formula	space group	functional	result
Ba2AgZn3	Cm	r2SCAN meta-GGA	colour CIELAB (L*) 81; colour CIELAB (a*) -2; colour CIELAB (b*) -2; colour CIELAB (C*) 3
Gd3GaO6	Cmc2_1, no. 36	HSE06 hybrid DFT	theoretical band gap 5.28 eV
SrHgGeSe4	Ama2, no. 40	r2SCAN + spin-orbit coupling	valence spin splitting 0.00 meV; valence spin splitting coefficient α 0.10 eV Å; conduction spin splitting 3 meV; conduction spin splitting coefficient α 0.14 eV Å
Pd6Ag5Te	Immm	r2SCAN meta-GGA	mean Bader basin volume (Pd) 16.6 Å³; mean Bader basin volume (Ag) 16.1 Å³; mean Bader basin volume (Te) 18.0 Å³
CH6N8O5	P2_1/m, no. 11	r2SCAN+rVV10	energy above hull 498 meV/atom; cohesive energy 3.93 eV/atom; density 1.84 g/cm³
RhPdP	P4/nmm, no. 129	r2SCAN meta-GGA	elastic constant (C11) 250 GPa; elastic constant (C12) 147 GPa; elastic constant (C13) 121 GPa; elastic constant (C33) 353 GPa; elastic constant (C44) 36.4 GPa; elastic constant (C66) 106 GPa
SrLa5Se8	I-4	r2SCAN+rVV10	resistivity times mean free path along worst axis 47.8 ×10⁻¹⁶ Ω m²
CdTeAt	C2/m	r2SCAN+rVV10 shifted to the HSE06 gap	refractive index at 589 nm (at 31° from c) 2.78; refractive index at 589 nm (along b) 2.79; refractive index at 589 nm (at 39° from a) 3.68
NaCu6InO8	Pm-3, no. 200	r2SCAN meta-GGA	Curie Weiss temperature -254 K
HfTaSi	I4/mmm, no. 139	r2SCAN meta-GGA	interband ε2 (3 eV) 14; interband ε2 (5 eV) 11
Ba2NiPd3Sb4	P-4m2	r2SCAN meta-GGA	field gradient Vzz (Ba) 1.77 ×10²¹ V/m²; field gradient's asymmetry (Ba) 0.31; quadrupole coupling size (Ba) 10.1 MHz; highest NQR line (Ba) 5.12 MHz; field gradient Vzz (Ni) -0.93 ×10²¹ V/m²; field gradient's asymmetry (Ni) 0.00
C20H36NiS8	P-1	r2SCAN+rVV10	mean electron mass 8.40 m_e
Co3Rh2Ga8	Cmmm, no. 65	r2SCAN meta-GGA	absorption of a small sphere in water (400 to 700 nm) 20 μm²/μm³; absorption of a small sphere in water (700 to 1350 nm) 5.2 μm²/μm³
RbBe4P3	P4/mmm, no. 123	r2SCAN meta-GGA	distance to the next valence band 0.00 eV
C12H17NO3	P-1, no. 2	r2SCAN+rVV10	energy above hull 114 meV/atom; cohesive energy 4.71 eV/atom; density 1.42 g/cm³
Rb2LiVBr6	C2/m	r2SCAN+U+rVV10	energy of formation -1.60 eV/atom
SrFeRhSi2	I-4m2, no. 119	r2SCAN meta-GGA	resistivity times mean free path along worst axis 42.1 ×10⁻¹⁶ Ω m²
Sc2TiCo3	Cmmm, no. 65	r2SCAN meta-GGA	nearest neighbours (Ti–Co) 2.56 Å; nearest neighbours (Sc–Co) 2.67 Å
TiVW6	P4/mmm, no. 123	r2SCAN meta-GGA	interband ε2 (3 eV) 18; interband ε2 (5 eV) 22
C4H16B2N2	P-1, no. 2	r2SCAN+rVV10	distance to the next valence band 1.12 eV
CaAg2SiS4	I222	r2SCAN shifted to the HSE06 gap	refractive index at long wavelengths 2.41; electronic permittivity 5.80; refractive index at 589 nm 2.55; birefringence at long wavelengths 0.158; birefringence at 589 nm 0.191; onset of direct absorption at 1 per μm 2.89 eV
K2RhO3	P6_3/mcm, no. 193	r2SCAN meta-GGA	mean Bader charge (K) 0.83 e; mean Bader charge (Rh) 1.48 e; mean Bader charge (O) -1.05 e
Ag2PdCl5	Cmcm	r2SCAN+rVV10	unscreened plasma energy of free electrons 2.33 eV; least unscreened plasma energy over polarisations 0.21 eV; lowest plasmon 2.33 eV; interband onset 0.52 eV; width of clear window above plasmon 0.16 eV; sunlight absorbed by an opaque piece 66 %
Cs2K3NpO6	C2/m, no. 12	r2SCAN meta-GGA	energy above hull 30 meV/atom; cohesive energy 4.28 eV/atom; density 4.71 g/cm³; formation energy with spin-orbit coupling -2.202 eV/atom
Hf2ZrC3	Pnma	r2SCAN meta-GGA	states at the Fermi level per eV per atom of its element (Hf 5d) 0.071; states at the Fermi level per eV per atom of its element (Zr 4d) 0.085; states at the Fermi level per eV per atom of its element (C 2p) 0.15
V2Pd9Zn	P4/mmm, no. 123	r2SCAN meta-GGA	states at the Fermi level per eV per atom of its element (V 3d) 1.46; states at the Fermi level per eV per atom of its element (Pd 4d) 0.63; states at the Fermi level per eV per atom of its element (Zn 3d) 0.008
LiY(BH4)4	P-42m, no. 111	r2SCAN+rVV10	gap slope with pressure -131 meV/GPa; theoretical gap slope with log volume 1.45 eV; theoretical least direct gap slope with log volume 1.47 eV; hydrostatic bulk modulus 11.1 GPa
YHfSi	P4/nmm, no. 129	r2SCAN meta-GGA	states at the Fermi level per eV per atom of its element (Y 4d) 0.59; states at the Fermi level per eV per atom of its element (Hf 5d) 0.85; states at the Fermi level per eV per atom of its element (Si 3p) 0.18
C6H10Cl6O2	P2_1/c, no. 14	r2SCAN+rVV10	distance to the next valence band 0.00 eV
ScHfZn3	Cmcm, no. 63	r2SCAN meta-GGA	plasma frequency 3.90 eV; rms Fermi velocity 3.68 ×10⁵ m/s; resistivity times mean free path 13.0 ×10⁻¹⁶ Ω m²; lowest plasma frequency 2.22 eV; highest plasma frequency 5.14 eV; resistivity times mean free path along best axis 8.35 ×10⁻¹⁶ Ω m²
NaGeSe2	P2/m, no. 10	r2SCAN+rVV10	distance to the next valence band 0.03 eV
In2AlSbSe6	C2/c, no. 15	r2SCAN+rVV10	electrons per atom (filled shells, In 5s) 1.0; band centre from the valence band top (filled shells, In 5s) -6.03 eV; electrons per atom (filled shells, In 5p) 1.5; electrons per atom (filled shells, Al 3p) 1.7; electrons per atom (filled shells, Sb 5s) 1.9; band centre from the valence band top (filled shells, Sb 5s) -7.94 eV